Within DFT (PBEsol), Ti3Ni20P6 [Fm-3m] is found to have a mean atomic volume of 11 Å^3/atom.
platinum sesquisulfide [R-3m] was studied in r2SCAN+rVV10, where its mean atomic volume equals 18 Å^3/atom.